Sr4IrRuO8 (Cmmm) by MS-B86bl (remark: doubtful: it includes the strain energy of another functional's geometry) → energy of mixing ΔE_mix (reference states: Sr2RuO4 and Sr2IrO4, both in space group I4/mmm) -16.14 meV/atom